Computed values

compound, space group, case, method, result
Ca2Hg3Sn, "R-3m, no. 166", -, PBE, calculated electronic band gap 0.00 eV
β-Si3N4, -, 15 GPa, SevenNet-l3i5 (machine-learned potential), frequency of the lowest Γ-point optical mode (negative values denote imaginary frequencies) 148.9 cm^-1